fcc Al asymmetric tilt GB (Σ = 5, boundary planes (670) and (9$\bar{2}$0), tilt axis [001]); DFT (r2SCAN); nearest-neighbour Al–Al distance: 2.54 angstrom
Σ5 (430)/(100)[001] asymmetric tilt grain boundary in CsCl-type RhAl; DFT (r2SCAN); d$_{min}$(Al-Al): 2.62 angstrom; minimum Al–Rh separation: 2.43 angstrom; d$_{min}$(Rh-Rh): 2.63 angstrom
the Σ29 (423)[11-2] symmetric tilt grain boundary in CsCl-type IrAl; DFT (r2SCAN); d$_{min}$(Al-Al): 2.70 angstrom; minimum Al–Ir separation: 2.38 angstrom; d$_{min}$(Ir-Ir): 2.57 angstrom
Al substituting for Sc at the Σ5 (310)[001] symmetric tilt grain boundary in L12 Al$_3$Sc, 1.89 solute atoms/nm²; DFT (r2SCAN); d$_{min}$(Al-Al): 2.84 angstrom; minimum Al–Sc separation: 3.17 angstrom; dilation normal to the GB plane relative to the clean GB: -0.11 angstrom